Relaxed structures from a DFT study of Ge on Si's site near the interface of SiO2 on Si3N4

They can include metastable forms and reference structures, such as a clean host or a free molecule. Learned potentials proposed many of the starting structures, and made any amorphous part.

A periodic cell (GeH22N162O150Si193, charge -2), relaxed in HSE06:
528
Lattice="11.3 11.3 0 -11.3 11.3 0 0.0291 0.0511 25.4063" pbc="T T T"
O 8.44 8.864 0.013
O -4.987 10.145 0.133
Si -4.424 8.626 0.237
O 6.346 10.215 0.189
N 1.852 6.568 0.307
Si 6.891 8.683 0.284
Si -8.076 9.732 0.297
Si 3.198 9.787 0.323
O -0.831 10.616 0.338
O -2.299 5.922 0.358
N -0.588 7.905 0.433
O 10.495 10.603 0.363
O -2.274 17.199 0.376
N 1.801 17.772 0.356
N -0.566 19.176 0.451
Si -1.793 2.168 0.731
Si -1.663 13.563 0.71
O 5.036 6.088 0.849
N -7.092 8.364 0.806
N 4.224 8.48 0.826
O 5.024 17.204 0.781
Si 1.097 2.114 0.866
N 1.657 9.336 0.885
N 1.695 20.558 0.875
O -0.213 14.266 0.954
O -0.419 2.841 1.121
Si 3.43 3.833 1.074
N -7.502 11.136 1.065
N 3.762 11.198 1.119
Si 1.151 13.338 1.08
Si 6.154 16.073 1.085
Si -5.246 16.167 1.068
Si -5.779 10.925 1.27
Si 5.487 10.926 1.321
N 8.189 14.339 1.331
N -2.994 14.417 1.274
Si 3.482 15.146 1.349
Si -1.268 6.63 1.392
Si -1.287 17.93 1.419
O -8.698 13.776 1.471
N -5.043 12.369 1.581
N 6.22 12.351 1.696
O 2.546 13.866 1.703
N -6.254 14.862 1.666
N -4.66 7.968 1.826
N 5.084 14.825 1.753
Si 1.559 6.13 1.863
N 6.649 8.046 1.878
Si -0.693 11.14 1.897
Si 10.653 11.179 1.906
N 9.182 12.091 1.886
N -2.045 12.197 1.857
N -0.083 5.525 1.968
N -0.088 16.825 2.014
Si 1.528 17.449 1.98
Si -3.545 12.93 2.062
N 0.698 0.937 2.19
N 2.711 4.922 2.221
N 0.662 12.205 2.236
Si 7.73 12.855 2.175
N -4.177 5.279 2.434
Si -6.252 8.437 2.368
Si 5.031 8.459 2.383
N 2.718 16.28 2.356
N -4.207 16.617 2.414
Si 1.297 9.199 2.57
Si -5.822 13.519 2.649
Si 1.313 20.515 2.568
Si -3.279 3.875 2.824
N -6.082 10.075 2.791
N 5.18 10.091 2.848
Si 5.491 13.478 2.774
Si -3.29 15.226 2.768
Si -3.889 6.92 2.943
N -2.14 7.108 2.894
H -1.035 9.063 2.936
N -0.328 9.787 2.868
Si -7.542 11.046 2.853
Si 3.734 11.045 2.903
Si -3.912 18.248 2.948
N -2.15 18.409 2.908
H -1.012 20.391 2.939
N -0.291 21.099 2.867
N 1.477 7.551 3.048
N 1.481 18.859 3.084
Si -0.297 4.601 3.395
H 3.641 6.891 3.448
N -4.26 13.888 3.378
N -8.894 10.188 3.504
N 2.36 10.204 3.525
N 7.041 13.856 3.493
Si -0.331 15.929 3.454
H 3.603 18.247 3.469
N -6.996 12.586 3.59
N 0.91 3.432 3.706
N -1.8 3.846 3.726
Si 2.425 4.237 3.739
N -6.886 7.503 3.683
N 4.403 7.507 3.686
N 4.269 12.591 3.668
N -1.828 15.168 3.717
Si 0.73 1.704 3.754
Si 0.692 13.009 3.841
N 0.865 14.739 3.755
Si 2.369 15.551 3.86
H -1.55 1.862 4.06
H -1.606 13.126 4.063
N -0.805 1.308 4.45
Si -1.625 6.7 4.518
N -0.849 12.603 4.469
Si -1.652 18.018 4.536
N -0.124 5.977 4.622
N -4.469 7.37 4.575
N 6.827 7.38 4.59
N 2.447 5.662 4.652
Si 1.358 6.901 4.662
N 2.408 16.98 4.742
N -0.143 17.305 4.651
Si 1.336 18.231 4.722
N 3.456 3.527 4.936
N -9.335 12.451 4.889
N 1.928 12.453 4.935
N 3.407 14.833 5.018
N -2.848 5.545 5.114
Si -6.052 7.207 5.147
Si 5.24 7.209 5.144
Si -9.402 10.736 5.077
Si 1.875 10.721 5.1
Si -7.772 13.168 5.06
Si 3.493 13.17 5.127
N -2.859 16.854 5.136
H -3.911 13.773 5.179
H 7.427 13.779 5.202
Si -2.241 4.012 5.44
Si -2.28 15.309 5.431
N 0.311 10.412 5.683
N 0.334 21.718 5.67
N -2.027 7.771 5.837
Si -1.024 11.61 5.783
Si 10.298 11.624 5.762
Si 3.306 4.976 5.896
Si -3.503 6.839 5.909
N -3.256 14.004 5.938
Si -3.52 18.148 5.925
N -2.04 19.079 5.852
N 4.86 5.669 6.01
N 8.077 14.018 5.967
Si 3.303 16.3 5.965
N 4.866 16.967 6.017
N 1.87 7.672 6.176
N -8.232 10.145 6.233
N 3.052 10.142 6.249
N 1.856 19.002 6.217
H -0.4 4.958 6.334
N -2.383 10.678 6.273
N 8.929 10.692 6.267
H -0.439 16.253 6.325
H -5.75 10.668 6.422
H 5.539 10.675 6.427
N -6.236 8.271 6.55
N 5.058 8.278 6.546
N -1.098 4.289 6.641
N -1.113 15.556 6.62
N -7.122 12.839 6.661
N 4.159 12.834 6.701
Si -7.945 8.53 6.788
Si 3.347 8.513 6.772
Si -2.006 9.075 6.879
Si -2.009 20.392 6.881
Si -7.026 11.138 6.953
Si 4.263 11.128 6.972
N -0.571 0.849 7.319
N 2.28 5.151 7.327
N -0.58 12.148 7.329
N -4.294 6.551 7.386
Si 0.346 10.637 7.383
N 2.282 16.476 7.382
Si -5.52 16.575 7.417
Si 5.796 16.572 7.42
N -4.308 17.858 7.4
Si 0.356 21.94 7.367
Si -3.838 13.788 7.531
Si 7.475 13.795 7.544
N -5.239 14.845 7.643
Si 1.835 6.775 7.7
N -3.606 9.155 7.733
N 7.685 9.17 7.727
Si -3.323 10.888 7.74
Si 7.98 10.901 7.731
N 6.063 14.843 7.651
Si 1.834 18.1 7.74
Si -4.972 8.129 7.835
Si 6.317 8.142 7.833
N -4.504 12.166 7.91
N 6.796 12.175 7.915
N -0.544 20.588 7.948
N -0.546 9.28 7.952
N -9.669 11.506 8.138
N 1.623 11.505 8.148
Si -6.625 13.843 8.062
Si 4.677 13.847 8.087
Si -1.038 3.793 8.231
Si -1.045 15.086 8.22
N 0.592 3.152 8.28
N 3.159 7.681 8.307
N 0.591 14.454 8.275
N 3.17 18.997 8.325
Si 0.535 1.49 8.404
Si 0.529 12.791 8.411
N -2.368 2.72 8.509
N -2.378 14.014 8.494
Si 1.967 4.064 8.602
Si 1.959 15.365 8.63
N -7.087 10.846 8.687
N 4.211 10.844 8.703
N 4.896 5.54 8.841
N 4.91 16.844 8.842
N 0.593 6.942 8.917
N -8.03 14.384 8.867
N 3.27 14.395 8.889
N 0.591 18.258 8.944
N -2.429 11.159 9.184
N 8.873 11.162 9.179
Si -5.639 11.67 9.221
Si 5.662 11.671 9.227
Si 0.248 8.59 9.284
Si 0.239 19.911 9.292
Si 4.292 7.016 9.421
Si -8.704 10.969 9.421
Si 2.592 10.965 9.429
Si 4.304 18.316 9.429
N -5.675 8.143 9.456
N 5.61 8.15 9.451
N -1.073 4.862 9.577
Si -1.896 12.757 9.567
Si 9.415 12.755 9.569
N -1.075 16.159 9.563
H -6.02 16.288 9.597
H 5.284 16.286 9.599
N -6.205 13.158 9.694
N 5.092 13.156 9.71
N 1.696 9.54 9.86
N 1.693 20.85 9.861
N -0.208 1.259 9.966
N -0.217 12.566 9.97
H -1.903 4.799 10.146
N 1.724 4.837 10.14
H -1.946 16.18 10.071
Si 0.258 5.739 10.181
N 1.704 16.129 10.165
Si 0.246 17.042 10.19
N -4.838 10.651 10.293
N 6.465 10.651 10.294
Si -7.734 13.595 10.397
Si 3.562 13.593 10.413
Si -3.252 11.181 10.67
Si 8.052 11.181 10.666
N -8.887 12.291 10.661
N 2.405 12.291 10.668
Si -5.423 9.136 10.831
Si 5.87 9.137 10.828
N -0.389 8.668 10.879
N -0.392 19.984 10.89
N 3.869 6.492 11.022
H -2.498 7.028 11.036
N -2.859 12.876 10.97
N 8.449 12.874 10.97
N 3.869 17.786 11.025
H -2.496 18.343 11.031
Si 2.934 5.02 11.331
Si 2.927 16.32 11.343
Si 0.659 0.854 11.361
Si 0.649 12.154 11.364
Si 1.175 9.203 11.452
Si 1.18 20.51 11.455
N -7.633 14.77 11.7
N 3.663 14.772 11.713
N -0.122 6.244 11.826
Si -1.32 7.527 11.757
N -0.131 17.552 11.832
Si -1.323 18.839 11.762
O -4.242 8.743 11.914
O 7.052 8.741 11.909
N -6.816 9.159 11.907
N 4.479 9.163 11.907
N -2.592 10.759 12.226
N 8.706 10.756 12.224
Si -7.528 7.628 12.307
Si 3.769 7.63 12.306
N -10.341 10.672 12.269
N 0.945 10.668 12.264
N 2.043 8.011 12.393
N 2.046 19.312 12.391
Si -2.218 12.47 12.48
Si 9.087 12.467 12.48
N -0.506 1.583 12.591
N -0.513 12.888 12.593
O 2.24 5.412 12.763
O 2.237 16.719 12.773
Si 1.16 6.609 12.921
O -5.707 16.027 12.943
O 5.603 16.027 12.944
Si 1.157 17.917 12.923
Si -3.85 9.931 12.998
Si 7.441 9.933 12.988
N -5.201 11.052 13.028
N 6.09 11.055 13.025
Si -6.787 14.822 13.249
N -1.688 8.159 13.309
Si -6.673 10.228 13.303
Si 4.618 10.229 13.306
Si 4.518 14.828 13.255
N -1.692 19.456 13.317
H -1.114 8.97 13.51
O -8.016 11.113 13.503
O 3.267 11.104 13.509
H -1.127 20.272 13.521
O -5.899 13.529 13.585
O 5.398 13.532 13.592
N -6.636 7.045 13.748
N 4.657 7.048 13.748
O -3.263 12.942 13.658
O 8.033 12.942 13.65
Si -9.576 10.741 13.783
Si 1.705 10.735 13.783
Si -5.284 5.955 13.914
O -3.838 6.747 13.887
Si -4.79 12.439 13.944
Si 6.508 12.44 13.942
Si -5.297 17.253 13.916
O -3.85 18.041 13.886
Si 0.115 1.864 14.136
Si 0.113 13.173 14.133
O 1.146 3.093 14.245
O 1.161 14.391 14.214
O 0.84 6.878 14.501
Si -2.879 7.934 14.518
O 0.844 18.19 14.504
Si -2.895 19.231 14.514
O 3.579 3.709 14.609
N 7.571 9.435 14.639
O -10.334 11.872 14.61
O 0.945 11.869 14.608
O 3.585 15.025 14.614
N -3.723 9.435 14.652
O 1.503 9.421 14.667
O 1.536 20.727 14.672
N -6.442 9.537 14.887
N 4.856 9.539 14.891
O -1.073 2.07 15.187
Si -6.771 7.911 15.237
Si 4.52 7.913 15.238
O -1.056 13.419 15.199
O -5.086 5.159 15.323
O -5.108 16.457 15.325
Si 2.235 3.284 15.445
Si 1.528 8.018 15.449
Si 2.23 14.592 15.428
O -4.9 11.827 15.458
O 6.401 11.827 15.456
Si 1.543 19.323 15.452
Si -5.016 10.191 15.632
Si 6.291 10.189 15.623
O 3.049 7.629 15.813
O 3.061 18.922 15.823
O -2.164 7.738 15.952
O -2.205 19.044 15.959
O -5.655 7.393 16.323
O 5.622 7.386 16.332
O -8.879 13.176 16.28
O 2.405 13.179 16.255
O 1.549 4.369 16.486
O 1.529 15.678 16.461
Si -4.95 5.967 16.713
Si -4.988 17.253 16.724
Si -1.064 1.959 16.791
Si -1.062 13.272 16.801
O -0.811 17.092 16.842
O -0.755 5.812 16.897
O 0.832 8.24 16.878
O 0.834 19.545 16.875
O -5.183 9.979 17.243
O 6.16 9.968 17.234
O 8.754 12.821 17.182
O -2.556 12.857 17.173
Si -2.019 18.084 17.245
O 0.093 0.96 17.287
O -3.459 6.103 17.334
Si -1.98 6.796 17.254
O 0.083 12.25 17.278
O -3.495 17.392 17.343
Si 0.227 4.644 17.436
Si -9.602 12.197 17.411
Si 1.69 12.187 17.382
Si 0.205 15.966 17.403
O -0.741 3.367 17.459
O -9.328 10.573 17.509
O 1.977 10.569 17.486
O -0.713 14.658 17.509
O -5.853 16.4 17.744
O 5.49 16.421 17.743
Si 1.246 9.234 18.109
Si 1.222 20.543 18.109
O 4.687 14.092 18.386
O -6.65 14.101 18.515
Si -5.479 10.776 18.637
Si 5.841 10.766 18.619
Si -3.345 13.099 18.553
Si 7.981 13.078 18.566
O 7.284 14.542 18.591
O -4.051 14.553 18.592
O -1.642 7.53 18.669
O -0.177 9.684 18.744
O -4.47 12 18.694
O 6.837 11.999 18.713
O 2.269 12.864 18.735
Si 5.812 15.204 18.741
O -1.656 18.811 18.658
O -0.205 20.976 18.744
O -6.926 11.47 18.832
O 4.387 11.462 18.755
O -9.051 12.863 18.778
Si -5.518 15.224 18.791
O 0.575 16.377 18.903
O 0.612 4.956 18.95
Si 3.833 12.938 19.139
O 2.136 8.374 19.177
Si -7.504 12.936 19.249
O 2.102 19.682 19.188
Si -1.303 8.856 19.567
Si -1.332 20.139 19.559
O -2.274 12.818 19.716
O 9.052 12.796 19.728
O -2.723 9.588 19.777
O 8.556 9.582 19.77
O -5.246 9.828 19.933
O 6.038 9.832 19.928
O 5.746 15.921 20.177
O -5.531 15.973 20.202
O 3.835 17.849 20.212
O 3.816 6.528 20.331
Si 2.496 7.47 20.515
Si 0.73 16.259 20.507
Si 2.506 18.758 20.481
Si 0.755 4.944 20.566
O 3.92 13.401 20.68
O 1.842 15.107 20.72
O -7.459 13.339 20.803
O 1.869 3.82 20.867
O 1.264 6.462 20.877
Si -3.914 9.833 20.864
Si 7.368 9.836 20.865
O 1.309 17.731 20.915
O -0.684 8.77 21.07
Si 4.843 16.905 21.088
O -0.718 20.033 21.065
Si 4.854 5.589 21.182
Si -2.337 12.298 21.248
O -0.639 4.532 21.335
Si 8.966 12.284 21.265
O -0.649 15.838 21.296
O -3.632 11.32 21.499
O 7.654 11.326 21.491
Si 3.127 14.534 21.517
O 10.225 11.338 21.618
O -1.056 11.383 21.576
Si 3.109 3.193 21.694
O 2.822 8.514 21.708
O 2.874 19.741 21.718
O 4.091 4.437 22.035
O -5.504 6.53 21.974
O 5.843 6.521 22.021
O -4.015 8.686 22.001
O 7.275 8.71 22.009
O -2.342 13.709 22.042
O 3.998 15.828 21.96
Si -0.447 9.995 22.147
O 8.96 13.697 22.053
Si -0.472 21.24 22.16
O 1.113 21.536 22.347
O 1.122 10.332 22.357
Si -1.22 3.507 22.496
Si -1.273 14.858 22.48
O 2.645 13.756 22.818
O 0.025 2.598 22.917
Si -4.473 7.38 22.879
Si 6.822 7.424 22.93
Si -9.116 9.193 22.966
Si 2.177 9.259 22.985
O -8.677 13.681 22.979
O -0.024 13.999 23.017
O -3.207 6.44 23.261
O -3.179 17.816 23.301
O -1.198 9.538 23.494
O -1.158 20.76 23.529
O -1.932 4.297 23.721
Si 1.401 14.246 23.697
O -1.997 15.635 23.697
O 1.463 15.923 23.75
O 1.195 8.272 23.799
O 1.277 19.433 23.795
Si 1.296 2.419 23.889
O 3.769 6.867 23.912
O -8.072 9.807 24.048
O 3.685 17.835 24.017
Ge 2.413 5.53 24.116
O 3.192 9.917 24.075
Si -2.943 5.339 24.441
N -5.176 7.774 24.388
N 6.175 7.85 24.441
Si -2.984 16.684 24.457
Si 2.545 16.805 24.597
H -1.734 13.114 24.748
H 9.405 13.058 24.755
O -10.131 12.457 24.918
O 1.503 13.2 24.927
O 3.634 4.407 24.997
O -4.357 4.741 25.017
O -4.397 16.113 25.029
O 1.289 3.505 25.059
Si -6.578 7.155 25.142
Si 4.695 7.26 25.13
Si -1.342 9.29 25.085
Si -1.326 20.594 25.131
O 3.347 15.534 25.204
O -2.862 8.889 25.32
Si 1.086 8.024 25.394
Si 1.081 19.291 25.391
